Simulation summary

fluorinated α-Al2O3(0001), with 15.3 bridging F per nm², then modified (O replaced by 2 F: 4.4 per nm²), recoil ejection of AlF from the surface, whole-group outward normal kick of AlF (shared ligands counted), surface bonds 5 Al-F + 1 F-Al, Al depth 1.17 Å below the highest atom, 1.37 nm² cell at 0 K by DFT (r2SCAN) -> ⟨d(Al-F)⟩ to the surface before the kick 1.81 Å, pre-kick F-Al surface-attachment bond length 1.85 Å, pre-kick Al-F bond length in the group 1.79 Å, net charge of the group from Bader analysis before the impulse 1.70 e, net Bader charge of the kicked aluminum atom prior to recoil 2.55 e, pre-recoil average Bader net charge of the aluminum atoms bonded to it 2.54 e